OsLi (space group #129) was studied in DFT-PBE, where its formation energy equals 0.23 eV/atom.
Cd3Au2Pt7 (space group #10) was studied in DFT-PBE, where its formation energy equals -0.15 eV/atom.
Within r2SCAN+rVV10, BiLaCl6 (space group #174) is found to have a formation energy of -2.04 eV/atom.
Zr3BiH5 (space group P4/nmm) (no spin) was studied in r2SCAN+rVV10, where its formation energy equals -0.58 eV/atom.
Within r2SCAN+rVV10, HfZr (space group Pmma) is found to have a formation energy of 0.01 eV/atom.
Rh3Y2Ge (space group #166) was studied in DFT (r2SCAN), where its formation energy equals -0.93 eV/atom.
Within DFT (r2SCAN), HfMg2B4 (space group #166) is found to have a formation energy of -0.50 eV/atom.
Within DFT (r2SCAN), AlNaGe3O8 (space group #8) is found to have a formation energy of -2.14 eV/atom.
PaPbF7 (space group #11) was studied in DFT (r2SCAN), where its formation energy equals -3.57 eV/atom.
GaCa3N3 (space group #176) was studied in DFT (r2SCAN), where its formation energy equals -0.96 eV/atom.
Within DFT-PBE, alpha-tungsten disilicide is found to have a formation energy of -0.34 eV/atom. In the lab, it shows a formation enthalpy of -91.5 kJ/mol (tetragonal).
trinickel silicide (space group #139) was studied in DFT (r2SCAN), where its formation energy equals -0.39 eV/atom. When Ni3Si (β', cubic, Pm-3m) is measured, the formation enthalpy is -35.5 kcal/mol, or -0.385 eV/atom.
Within r2SCAN+rVV10, beryllium hydroxide (space group #137) is found to have a formation energy of -1.74 eV/atom. When Be(OH)2 (α) is measured, the formation enthalpy is -902.5 kJ/mol, or -1.871 eV/atom (298.15 K).
NiThSb (space group #216) was studied in DFT (r2SCAN), where its formation energy equals -0.78 eV/atom.
Nb3B2 (space group P4/mbm) was studied in DFT-PBE, where its formation energy equals -0.66 eV/atom.
Rb2TeF6 (space group #225) was studied in r2SCAN+rVV10, where its formation energy equals -2.59 eV/atom.
Within r2SCAN+rVV10, Ce2N2Te (space group #164) is found to have a formation energy of -1.75 eV/atom.
CuZrGe2 (space group #129) was studied in DFT (r2SCAN), where its formation energy equals -0.51 eV/atom.
Within r2SCAN+rVV10, NiInSbO6 (space group P312) is found to have a formation energy of -1.48 eV/atom.
SnPt2Li (space group #225) was studied in DFT-PBE, where its formation energy equals -0.58 eV/atom.
Within DFT (r2SCAN), La3Fe2H13 (space group R3m) is found to have a formation energy of -0.48 eV/atom.
OsThSi3 (space group #107) was studied in DFT (r2SCAN), where its formation energy equals -0.69 eV/atom.
Within r2SCAN+rVV10, Sr2SeCl2 (space group #164) is found to have a formation energy of -2.68 eV/atom.
InNa3Cs2O4 (space group #72) was studied in DFT (r2SCAN), where its formation energy equals -1.49 eV/atom.